Calculated properties

r²SCAN on HSE06 geometries run on monoclinic HfO2 [P21/c, #14], Mo at an interstitial site, charge +2, spin 1, about Ci symmetry, nucleus: Mo with 6 O at 2.05 to 2.37 Å and 2 Hf at 2.56 Å, part of the defect and with the most spin (remark: transition-metal guests' couplings missed their lab check; the ground state is unsure; the orbital term is left out, and may be large) finished: isotropic ⁹⁵Mo hyperfine coupling a = 65.2 MHz, axial ⁹⁵Mo hyperfine coupling b (A∥ = a + 2b) = 11.3 MHz
r2SCAN meta-GGA run on amorphous InGaZnO4 (cooled at 270 K/ps), In atom (bonded to 6 O at 2.04 to 2.36 Å), defect-free, quenched sample 5 (remark: such values missed their lab check, which had only other elements; a learned potential made the glass) finished: C_Q (e²qQ/h) of ¹¹⁵In = -147 MHz, EFG asymmetry parameter η = 0.75
transition-state theory with Eckart tunneling on PBE0-D3(BJ)//ωB97X-D3(BJ) run on gas-phase reaction Si(CH3)3(N(CH3)2) + Si(OH)2(OSiH3)2 → Si(CH3)3(OSi(OH)(OSiH3)2) + HN(CH3)2, second reactant: a molecular model of a geminal silanol; surface modeled: silica (remark: not checked against measurements) finished: common logarithm of the high-pressure limiting rate coefficient in cm³ molecule⁻¹ s⁻¹ at 100 °C = -21.4, common logarithm of the high-pressure limiting rate coefficient in cm³ molecule⁻¹ s⁻¹ at 200 °C = -20.7, common logarithm of the high-pressure limiting rate coefficient in cm³ molecule⁻¹ s⁻¹ at 300 °C = -20.2, common logarithm of the high-pressure limiting rate coefficient in cm³ molecule⁻¹ s⁻¹ at 400 °C = -19.8
B2GP-PLYP-D3(BJ)//ωB97X-D3(BJ) run on gaseous AuCl(C2H4), name: chloro(ethylene)gold (remark: not checked against measurements) finished: ionisation energy (vertical) = 9.72 eV, ionization energy (adiabatic) = 9.69 eV, electron affinity (vertical) = 0.03 eV, adiabatic electron affinity (EA_a) = 0.80 eV, vertical electron detachment energy of the anion = 2.18 eV